crystalline AlP (F-43m) containing 6.25 Mg_Al impurities per hundred Al sites (1.5×10²¹ cm⁻³), periodic neutral impurities, r2SCAN lattice of the undoped host, spin-orbit coupling neglected; HSE06 on r2SCAN geometries (remark: not checked against measurements); band velocity relative to the undoped band's (corrected for the array's band folding, at the Fermi surface): 0.92; spectral weight kept by the unfolded band (at the Fermi surface): 73 %; share of the band on Mg (at the Fermi surface): 1.7 %; share of the band on the replaced atom before doping (at the Fermi surface): 1.1 %
wurtzite AlN, Li-Si pair (Li_Al–Si_Al), most stable configuration of each charge state; DD-r2SCAN (remark: not checked against measurements); lowest principal value of the elastic dipole (positive if it expands the crystal) (charge -1, Fermi level at the valence band top): -7.9 eV; middle principal value of the elastic dipole (positive if it expands the crystal) (charge -1, Fermi level at the valence band top): 2.7 eV; highest principal value of the elastic dipole (positive if it expands the crystal) (charge -1, Fermi level at the valence band top): 4.6 eV
decomposition of surface-bound SiBrCl₃ to surface-bound SiBrCl₂ and Cl on Si-terminated ZrSi₂(021) (c < a < b); rev-vdW-DF2 (remark: this method missed its lab check; DFT didn't follow the whole path); activation barrier from the adsorbed reactant: 0.22 eV; energy of the transition state relative to the gas-phase reactant: -0.18 eV
amorphous indium zinc oxide (In:Zn = 5:1 in atomic ratio) with interstitial chlorine, site average; DD-PBE0 (remark: a learned potential made the glass; not checked against measurements; a lower hop is often missed; one hop doesn't show how mobile it is); lowest single-hop barrier (charge -1, Cl moves to another place): 1.29 eV
Ge(100)-2×1 saturated with one SH and one H per dimer (SH groups aligned on one side of the row), band of the S-H stretch of weakly hydrogen-bonded SH bonded to Ge (one mode per cell) at the reacting site after the step S-H* + SiMe3(NMe2) → S-SiMe3* + HNMe2, 1.3 nm² surface cell; r2SCAN+rVV10 (remark: the product may have lower forms); mean length of the stretching bonds: 1.353 Å; Cartesian force constant between the bond's two atoms (along the bond): 23.2 eV/Å²; hydrogen-bond length from H to S: 2.66 Å
layer of F atoms adsorbed on the (100) surface of NiAl terminated by Al, 10.6 fluorine atoms per square nanometer; RPBE on rescaled rev-vdW-DF2 geometries (remark: the same calculation in rev-vdW-DF2 missed its lab check on pure metals; the clean slab may be magnetic; metastable, as a structure with a displaced host atom lies lower); mean adsorption energy per F atom (F taken from gaseous HF minus ½ H2, negative if exothermic): -1.74 eV
gas-phase protolysis Rh(EtCp)(cod) + CH3OH → Rh(CH3O)(cod) + EtCpH, EtCpH: 1-ethylcyclopentadiene, cod: 1,5-cyclooctadiene; transition-state theory with Eckart tunneling on ωB97M-V//ωB97X-D3(BJ) (remark: this method missed its lab check on rates); log10 of the rate constant in cm³ molecule⁻¹ s⁻¹ (100 °C, high-pressure limit): -31.4; log10 of the rate constant in cm³ molecule⁻¹ s⁻¹ (200 °C, high-pressure limit): -27.5; log10 of the rate constant in cm³ molecule⁻¹ s⁻¹ (300 °C, high-pressure limit): -25.2; log10 of the rate constant in cm³ molecule⁻¹ s⁻¹ (400 °C, high-pressure limit): -23.6
amorphous Ga-Zn oxide (Ga:Zn = 5:1), O atom (bonded to 2 Ga and 1 Zn; 3.39 Å from the defect) at an O vacancy (charge 0; the missing O was bonded to 3 Ga; nearest metals Ga at 1.5 Å, Ga at 1.7 Å, Ga at 2.4 Å, Ga at 3.1 Å and Ga at 3.4 Å); DFT (r2SCAN) (remark: such values missed their lab check; a learned potential made the glass); quadrupole coupling C_Q of ¹⁷O: 5.07 MHz; field-gradient asymmetry η: 0.62
amorphous InGaZnO_x (In/Ga/Zn molar ratio 5/1/6), O atom (bonded to 4 Zn; 3.97 Å from the defect) at an O vacancy with one H 2.7 Å away (charge -1; as H on metal; the missing O was bonded to 2 In and 2 Zn; the metals nearest to the vacant site are In at 1.7 Å, Zn at 1.9 Å, In at 2.0 Å, Zn at 2.7 Å and Ga at 3.6 Å); HSE06 on r2SCAN geometries (remark: such values missed their lab check; a learned potential made the glass; it may ionize in a larger cell; metals trap two of the electrons, and in HSE06 such forms are almost never as stable as charge +1); quadrupole coupling C_Q of ¹⁷O: 2.47 MHz
reaction Ru(CH3)Cp(CO)2* → Ru(CH3)Cp(CO)* + CO* on Ru(0001) precovered with 7.5 CO per nm², supercell area of 1.59 nm²; harmonic transition-state theory on optB88-vdW//rev-vdW-DF2 (remark: the same calculation in rev-vdW-DF2 missed its lab check on clean surfaces' barriers; may be too fast, as any rise to the separated fragments isn't counted); log10 of the forward rate constant in s⁻¹ (200 °C): 9.8; log10 of the forward rate constant in s⁻¹ (300 °C): 10.4; log10 of the forward rate constant in s⁻¹ (400 °C): 10.8; log10 of the reaction probability per collision from the gas (300 °C, if the layer doesn't block it): 0.0
reaction Rh(C2H4)2(acac)* + O* → Rh(C2H4)2* + CH3C(O)2CHC(CH3)O* on Rh(111) precovered with 7.6 O per nm², 1.57 nm² cell, acac: acetylacetonate; harmonic transition-state theory on r2SCAN+rVV10//rev-vdW-DF2 (remark: the same calculation in rev-vdW-DF2 missed its lab check on clean surfaces' barriers; the layer has a lower arrangement that the search missed; the barrier may be too high, as the path starts above the reactants' lowest state; the layer rearranges into a higher form than its reference, and a lower one may exist; the search may have missed a lower arrangement of the layer; the barrier may be too low, as DFT didn't follow the whole path; DFT didn't follow the whole path; the slab's lower magnetic state isn't used; may be too fast, as any rise to the separated fragments isn't counted); log10 of the forward rate constant in s⁻¹ (200 °C, per site at unit coverages): -3.8; log10 of the forward rate constant in s⁻¹ (300 °C, per site at unit coverages): -1.1; log10 of the forward rate constant in s⁻¹ (400 °C, per site at unit coverages): 0.8
W₂N in I4₁/amd, interstitial Li (Liᵢ) diffusion; DFT (r2SCAN); Bader charge of Li (at the transition state): 0.75 e; magnetic moment of Li (at the transition state): 0 μB; relaxation volume (at the transition state): 10.9 Å³; shortest Li-N distance (at the transition state): 2.05 Å; shortest Li-W distance (at the transition state): 2.06 Å
AbC BcA-stacked parallel CdCl₂-on-HfSe₂ heterobilayer, stacking notation starts at the bottom, capitals mark anions, common in-plane lattice imposed on the layers; DFT (LDA) (remark: not checked against measurements); energy relative to AbC AbC stacking: 12.05 meV per unit cell; interlayer spacing between the facing atomic planes: 3.001 Å; electrostatic potential step (vacuum above minus below): 27.2 mV; interlayer shear mode of rigid layers: 12.0 cm-1; interlayer breathing mode of rigid layers: 30.0 cm-1
Cu diffusion along the Σ3 (111)[1-10] symmetric tilt grain boundary in fcc Ir; DFT (r2SCAN) (remark: this method missed its lab check); migration barrier of the pair of substitutional Cu and a vacancy on Ir sites (along [1-10]): 2.05 eV; migration barrier of the pair of substitutional Cu and a vacancy on Ir sites (along [11-2]): 2.05 eV
Be/Ti co-doped rocksalt AlN with 8.33% Be and 8.33% Ti on the cation sites, no applied stress, one SQS realization with cell contents Al₄₀Be₄Ti₄N₄₈; DFT (LDA) (remark: the same calculation in r2SCAN+rVV10 missed its lab check); energy relative to the wurtzite phase: 147.4 meV per formula unit
hydroxylated monoclinic HfO2(001), with 7.6 bridging OH per nm², surface O atom (bonded to H and 2 Hf, and to Al of the adsorbate; 0.1 Å above the adsorbate-free surface's top heavy atom; one of 2 alike) beside reacted AlCl3 (split into AlCl2 (on Hf and O) and Cl (on Hf)), coverage 0.95 per nm²; PBEsol ΔSCF on r2SCAN+rVV10 geometries (remark: its lab check passed, but had no case like this; other products may be lower); core-level O 1s binding energy (from the vacuum level of the adsorbate-free surface, calibrated to one measured line): 537.42 eV; core-level O 1s binding-energy shift (relative to the substrate's own line): 2.02 eV
Al₂Cu in I4/mcm, Zr randomly substituted for Al, concentration 9% on the aluminum sublattice, 6.2 per 100 sites overall; DFT-PBEsol (remark: many defects may have changed form on relaxing; not fully relaxed); density: 4.84 g/cm³; volume change from the perfect crystal with as many sites (uncertain by 0.5 points or more): 2.3 %
clean Pd(111), C atom (in C2H5Zn; bonded to 3 H and C) of the adsorbed product of the step ZnEt2 → ZnEt* + Et*, surface coverage 0.95 nm⁻²; r2SCAN ΔSCF on r2SCAN+rVV10 geometries (remark: its lab check passed, but had no case like this; the product may have lower forms); core-level C 1s binding energy (from the Fermi level, calibrated to one measured line): 283.88 eV
GaAs in F4̄3m, Ga substituting for As at the Ga-core 60° perfect dislocation, Burgers vector 1/2⟨110⟩, line along ⟨110⟩, glide plane (111), core structure: glide set, with a 5/7 ring and a single period, one defect per 16.0 Å of line; HSE06 on r2SCAN geometries (remark: the same calculation in r2SCAN missed its lab check in Si; includes the potential of a charged line, which depends on the cell); binding energy to the dislocation (positive if they attract, Fermi level 0.17 eV above the valence band): 1.35 eV; binding energy to the dislocation (positive if they attract, Fermi level 1.08 eV above the valence band): 1.24 eV
clean p(2×2)-reconstructed Si₀.₅Ge₀.₅(100) surface with asymmetric dimers, N atom (in N2, which has no bond to the surface; bonded to N; one of 2 alike) of reacted N2O (split into N2 (with no bond to the surface) and O (on Si)), surface coverage 0.82 nm⁻²; r2SCAN on r2SCAN+rVV10 geometries (remark: one random arrangement of the alloy; other products may be lower; less sure, as electrons probably drifted into a level that the hole pulls down; a charge-transfer final state, so the main line may lie higher); Bader charge of N (with the core hole, counting its charge): -0.59 e; adsorbate's gain of Bader electrons with the core hole (which overstates the charge transfer): 0.66
amorphous InGaZnO_x (In/Ga/Zn molar ratio 2/3/1), 12 Zn atoms, pristine, quenched model 3; DFT (r2SCAN) (remark: such values missed their lab check; a learned potential made the glass); mean size of the quadrupole coupling C_Q of ⁶⁷Zn (over all): 22.5 MHz; mean size of the quadrupole coupling C_Q of ⁶⁷Zn (over the 6 bonded to 4 O): 21.6 MHz; mean size of the quadrupole coupling C_Q of ⁶⁷Zn (over the 5 bonded to 5 O): 18.3 MHz
short-circuited Ru(0001)/Hf₀.₅Zr₀.₅O₂(111)/Ru(0001) capacitor with a polar Pca2_1 film, 6 cation layers thick, ordered cation sublattice, hcp Ru matched to the film's in-plane cell, single-domain model with abrupt interfaces, polarization taken relative to cubic fluorite, Ta-substituted first electrode plane at the top interface, polarization pointing toward that interface; LDA on r2SCAN+rVV10 geometries (remark: not checked against measurements; the film became distorted at an interface); out-of-plane electric field in the film (negative if it opposes the polarization): -3.2 MV/cm
F⁻-induced cleavage of the Si-C bond of SiF₃-CF₃ in water (cluster model of an as-deposited or plasma-treated low-k film), 1 M etchant, 3 more waters treated explicitly, associative channel; ωB97M-V/SMD//B3LYP-D4 (remark: this method missed its lab check); electronic energy of the first intermediate relative to the separated reactants (adduct): -153.7 kJ/mol; electronic energy of the second transition state relative to the separated reactants (Si-O forms): -145.3 kJ/mol; electronic energy of the second intermediate relative to the separated reactants (adduct): -182.8 kJ/mol; electronic energy of the third transition state relative to the separated reactants (Si-C breaks and H transfer): -53.5 kJ/mol; electronic energy of the product complex relative to the separated reactants: -257.7 kJ/mol
a free-standing (-111) film of 6 cation layers cut from monoclinic (P21/c) HfO2, with 2 H2O taken up on each face, doped with 1 Al for Hf and 1 interstitial H per 44 Å² cell, dopants in the second cation layer; PBEsol on r2SCAN+rVV10 geometries (remark: not checked against measurements); solution energy (taking up corundum and H2O and giving off monoclinic HfO2): 0.896 eV per Al
amorphous InGaZnO_x (In/Ga/Zn molar ratio 2/1/3), O atom (bonded to 1 Ga and 2 Zn at 1.86 to 1.92 Å), pristine, quenched model 3; HSE06 on r2SCAN geometries (remark: such values missed their lab check; a learned potential made the glass); quadrupole coupling C_Q of ¹⁷O: 4.44 MHz
conversion of Si₃H₈* and Br* to SiH₃SiH₂SiH₂* and HBr* on the Si-terminated (210) facet of HfSi (unit cell with b < c < a); optB88-vdW//rev-vdW-DF2 (remark: not checked against measurements; an adsorbate has partly split); reaction energy (each species adsorbed separately): 1.23 eV
AlP (space group F-43m) doped with 7.6×10²⁰ cm⁻³ Ge occupying 3.12% of the Al sublattice, periodic neutral impurities, r2SCAN lattice of the undoped host, spin-orbit coupling neglected; TASK on r2SCAN geometries (remark: not checked against measurements; dopant states pin the Fermi level, so the carrier count is an estimate); Fermi level above the conduction band edge (undoped host with as many electrons in rigid bands): 0.125 eV; density of states at the Fermi level (undoped host with as many electrons in rigid bands): 1.6e+21 per eV per cm³
the gas-phase dissociation Mg(OH)(Me-amd) → Mg(OH) + Me-amd, Me-amd: N,N'-dimethylacetamidinato; CCSD(T)//ωB97X-D3(BJ) (remark: not checked against measurements); bond dissociation energy at 0 K: 4.42 eV
H-terminated diamond(111) (one H per surface C atom), gain peak (mostly the rock of CH3 bonded to N; the 3rd highest in wavenumber of 3 such) in the infrared difference spectrum (after less before, reacting groups only, field normal to the surface, 20 cm-1 line width) of the step C-H* + Hf(NMe2)4 → C-Hf(NMe2)3* + HNMe2, 0.9 nm² surface cell; r2SCAN+rVV10 (remark: the product may have lower forms); harmonic wavenumber: 1076 cm-1
B4 ZnO, Na-vacancy pair (Na_Zn–V_O), net spin moment: 1 μB for charge 0, 0 μB for charge -1; HISS (remark: one charge is never the lowest (negative U); such values missed their lab check); relaxation energy (charge 0, from the geometry of charge -1): 1.29 eV; Huang Rhys factor (charge 0, from the geometry of charge -1): 73; effective phonon energy (charge 0, along the 0/-1 configuration coordinate): 16 meV; relaxation energy (charge -1, from the geometry of charge 0): 1.17 eV; Huang Rhys factor (charge -1, from the geometry of charge 0): 49; effective phonon energy (charge -1, along the 0/-1 configuration coordinate): 21 meV
clean Ta(110), C atom (in C2H5; bonded to 2 H and C, and to 3 Ta of the surface) of reacted ZnEt2 (split into C2H5Zn (on Ta) and C2H5 (on Ta)), surface coverage 0.81 nm⁻²; RPBE ΔSCF on r2SCAN+rVV10 geometries (remark: its lab check passed, but had no case like this; other products may be lower); core-level C 1s binding energy (from the Fermi level, calibrated to one measured line): 284.58 eV
amorphous In-Zn-O with In:Zn = 1:3, Zn atom (neighbours O at 1.87, 1.92, 2.03 and 2.48 Å; nearest metal In at 2.77 Å; 2.54 Å from the defect) at an O vacancy (charge +2; the missing O was bonded to 4 Zn; nearest metals Zn at 2.2 Å, Zn at 2.4 Å, Zn at 2.5 Å, Zn at 2.8 Å and Zn at 3.5 Å); r2SCAN ΔSCF (remark: not checked against measurements; a learned potential made the glass; without the cell's charged background, about 0.2 eV higher per unit of positive charge); core-level Zn 2p binding-energy shift (relative to its element's mean in the defect-free film): 0.79 eV